Calculated properties

1. wurtzite-phase Al₀.₆₇Sc₀.₃₃N (0001) layer between two grounded Ti-terminated TiN (111) contacts, thickness: 6 cation planes, alloy ordering: zigzag chains of the minority cation, electrodes: B1 TiN strained to the film, model: abrupt, single-domain, interface: the one P points to: r²SCAN+rVV10 (remark: not checked against measurements; the electrode is strained by up to 5.6%) surface density of contacts between the film's Sc and the electrode's Ti 25.3 per nm², smallest interatomic separation between film-side Sc and electrode-side Ti 2.77 angstrom, avg. contact length, film Sc to electrode Ti 3.69 angstrom, surface density of contacts between the film's Al and the electrode's Ti 21.7 per nm², smallest interatomic separation between film-side Al and electrode-side Ti 3.00 angstrom, avg. contact length, film Al to electrode Ti 3.02 angstrom